DFT results

dissociation of adsorbed SiH2OC(CH3)(CHC(CH3)(O)) into acac* and SiH2* on Mo(321) (acac: acetylacetonate) was studied in harmonic transition-state theory on rev-vdW-DF2 (remark: this method missed its lab check on barriers), where its log10 of the forward rate constant in s⁻¹ at 200 °C equals 7.0, its log10 of the forward rate constant in s⁻¹ at 300 °C equals 8.2, its log10 of the forward rate constant in s⁻¹ at 400 °C equals 9.1 and its log₁₀(k_−1/s⁻¹), reverse step, per site with θ = 1 for each reacting adsorbate, T = 300 °C equals 2.7. Within harmonic transition-state theory on optB88-vdW//rev-vdW-DF2, CCHC(CC)CHCHCC(a) → CCHCCHCHCC(a) + C2(a) on oxygen-precovered ruthenium (0001) at 7.9 O nm⁻² (surface cell area 1.02 nm²) (remark: the same calculation in rev-vdW-DF2 missed its lab check on clean surfaces' barriers; the layer rearranges into a higher form than its reference, and a lower one may exist) is found to have a log10 of the forward rate constant in s⁻¹ at 200 °C of -2.8, a log10 of the forward rate constant in s⁻¹ at 300 °C of 0.0, a log10 of the forward rate constant in s⁻¹ at 400 °C of 2.0 and a log₁₀(k_−1/s⁻¹), reverse step, per site with θ = 1 for each reacting adsorbate, T = 300 °C of 7.0.